{"compound": "fluorinated w-ZnO(10-10), 11.9 F nm⁻²", "system": "surface Zn atom (bonded to 2 F and O, and to Cl of the adsorbate; 1.3 Å below the adsorbate-free surface's top heavy atom) beside reacted HCl (split into Cl (on Zn) and H (on O)), adsorbate coverage of 0.75 per nm²", "method": "r2SCAN ΔSCF on r2SCAN+rVV10 geometries", "remark": "its lab check passed, but had no case like this; the surface is metastable, as it has a lower form; its calibration, in a metal, may not carry over; other products may be lower", "BE(Zn 2p3/2) relative to E_vac of the surface prior to adsorption (single-line experimental calibration) [eV]": 1028.86}